* interstitial Hf in amorphous Ta4N5, relaxation started from the biggest holes in the network, averaged over sites: RPBE on r2SCAN geometries (remark: the same calculation in r2SCAN missed its lab check; a learned potential made the glass; some hops don't start from their lowest state; some hops end in hardly any well; single hops understate the barrier to diffusion) min Em (single hop) 1.70 eV